{"formula": "orthorhombic Zr2Ni3 intermetallic", "sg": "Fdd2, no. 43", "case": "(111) face, treated as non-magnetic", "xc": "r2SCAN meta-GGA", "specific surface energy [J/m^2]": 1.99}
{"formula": "hexagonal Zr5Sn3Se (zirconium tin selenide)", "sg": "P63/mcm, no. 193", "case": "(30-34) face", "xc": "r2SCAN meta-GGA", "specific surface energy [J/m^2]": 1.36}
{"formula": "orthorhombic Er2SbSe", "sg": "Pmmn, no. 59", "case": "(102) face", "xc": "r2SCAN meta-GGA", "specific surface energy [J/m^2]": 0.55}
{"formula": "hexagonal LaIr5 intermetallic", "sg": "P6/mmm, no. 191", "case": "(20-21) face", "xc": "r2SCAN meta-GGA", "specific surface energy [J/m^2]": 1.84}